a bilayer of α-In2Se3 (fourfold side down) on α-In2Se3 (fourfold side up) sliding from AcBbA BcCaB to AcBbA CaAbC stacking (at +1% biaxial strain, sites lettered from the bottom, anions in capitals) was studied in DFT (LDA) (remark: not checked against measurements; a layer's own planes slip at some shifts, so it may keep its form only by symmetry), where its γDW (shear, Frenkel-Kontorova) equals 0.701 eV/nm, its tensile domain wall energy (Frenkel-Kontorova model) equals 1.275 eV/nm and its Frenkel–Kontorova soliton width for a tensile wall equals 5.82 nm.
Within optB86b-vdW, antiparallel bilayer HfSe₂ sliding from AbC AcB to AbC BaC stacking (compressed along the stacking direction at 8 GPa, stacking written bottom first, anions in caps) (remark: not checked against measurements; sensitive to the choice of valence shells) is found to have a γDW (shear, Frenkel-Kontorova) of 1.371 eV/nm, a tensile domain wall energy (Frenkel-Kontorova model) of 2.150 eV/nm and a Frenkel–Kontorova soliton width for a tensile wall of 3.26 nm.
parallel-aligned bilayer H-MoTe₂ during the sliding transition from AbA-BcB to AbA-CaC (biaxially strained by -2%, stacking written from the bottom layer up, anion sites capitalized) was studied in rev-vdW-DF2 (remark: not checked against measurements; sensitive to the choice of valence shells), where its γDW (shear, Frenkel-Kontorova) equals 0.944 eV/nm, its tensile domain wall energy (Frenkel-Kontorova model) equals 1.500 eV/nm and its Frenkel–Kontorova soliton width for a tensile wall equals 5.75 nm.
Within optB86b-vdW, a parallel-aligned WSe₂ bilayer undergoing in-plane interlayer translation from AbA BcB to AbA CaC registry (compressed along the stacking direction at 4 GPa, stacking written bottom first, anions in caps) (remark: not checked against measurements; sensitive to the choice of valence shells) is found to have a γDW (shear, Frenkel-Kontorova) of 1.500 eV/nm, a tensile domain wall energy (Frenkel-Kontorova model) of 2.344 eV/nm and a Frenkel–Kontorova soliton width for a tensile wall of 4.03 nm.
Within DFT (LDA), parallel bilayer InSe sliding from the AbbA BccB to the AbbA CaaC configuration (biaxially strained by +1%, stacking written from the bottom layer up, anion sites capitalized) (remark: not checked against measurements) is found to have a γDW (shear, Frenkel-Kontorova) of 0.707 eV/nm, a tensile domain wall energy (Frenkel-Kontorova model) of 1.167 eV/nm and a Frenkel–Kontorova soliton width for a tensile wall of 5.18 nm.
Within r2SCAN+rVV10, a parallel-aligned WS₂ bilayer undergoing in-plane interlayer translation from AbA BcB to AbA CaC registry (biaxially strained by -1%, stacking written from the bottom layer up, anion sites capitalized) (remark: not checked against measurements) is found to have a γDW (shear, Frenkel-Kontorova) of 0.973 eV/nm, a tensile domain wall energy (Frenkel-Kontorova model) of 1.558 eV/nm and a Frenkel–Kontorova soliton width for a tensile wall of 7.53 nm.